DFT results

r2SCAN run on ordered RbGe0.75Si0.25 in P-43n finished: net spin moment = 0.00 μB per atom
r2SCAN run on LaVO4 in I4_1/a finished: net spin moment = 0.00 μB per atom
r2SCAN run on Mo2SiO5 in C2 finished: net spin moment = 0.00 μB per atom
r2SCAN run on Mg3RuO5 in Pmma (remark: the magnetic order is undecided) finished: net spin moment = 0.00 μB per atom